* AlSBr [C2/m]: r²SCAN+D3(BJ) mean atomic volume 25.9 A^3/atom
* Zn2As2O7 [P-1]: MACE-MPA-0 (machine-learned potential) formation energy per atom -1.45 eV/atom